Calculated properties

the gas-phase dissociative electron attachment e⁻ + Mo(O)MeCl → Mo(O)Me⁻ + Cl was studied in ωB97M-V//ωB97X-D3(BJ) (remark: not checked against measurements; a ground state's spin is unsure), where its thermochemical threshold energy at 0 K equals 3.59 eV.

the gas-phase dissociative electron attachment e⁻ + FeCpH(CO) → FeH(CO) + Cp⁻ was studied in r2SCAN-D4//ωB97X-D3(BJ) (remark: not checked against measurements), where its thermochemical threshold energy at 0 K equals 1.62 eV.

the gas-phase ion-pair formation e⁻ + PHEt → PH⁻ + C2H5⁺ + e⁻ was studied in r2SCAN-D4//ωB97X-D3(BJ) (remark: not checked against measurements), where its thermochemical threshold energy at 0 K equals 9.89 eV.

the gas-phase dissociative ionization e⁻ + BH3(PMe3) → BH3 + PMe3⁺ + 2 e⁻ was studied in CCSD(T)//ωB97X-D3(BJ) (remark: not checked against measurements), where its thermochemical threshold energy at 0 K equals 9.46 eV.